DFT results

- Cu2ZnSiS2Se2 (C2): DFT-HSE06 lattice constant a 12.11 Å, b lattice parameter 5.389 Å, unit cell dimension c 5.397 Å, volumetric mass density 4.637 g/cm3, mean distance to the closest neighbouring atom 2.254 Å, angle β between the conventional lattice vectors a and c 115.9 °
- ZrPt<sub>4</sub>Sn (F-43m, no. 216): DFT-PBEsol density of states N(E) averaged over approximately E<sub>F</sub> ± 0.2 eV 0.479 states/eV per atom, modulus of rigidity (Hill average) 69.60 GPa, E<sub>VRH</sub> 188.1 GPa, elastic stiffness coefficient c<sub>11</sub> 270.0 GPa, elastic stiffness coefficient c<sub>12</sub> 180.9 GPa, elastic stiffness coefficient c<sub>44</sub> 93.91 GPa
- ScInN<sub>2</sub> (Pmmn, no. 59): DFT-r2SCAN lowest zone-center optical phonon frequency (negative if imaginary) 117.1 1/cm, average lattice thermal conductivity at room temperature 13.09 W m⁻¹ K⁻¹, directionally averaged lattice thermal conductivity at room temperature without isotope scattering 13.10 W m⁻¹ K⁻¹
- MgScPt (P2<sub>1</sub>/m, no. 11): rev-vdW-DF2 density of states N(E) averaged over approximately E<sub>F</sub> ± 0.4 eV 0.600 states/eV per atom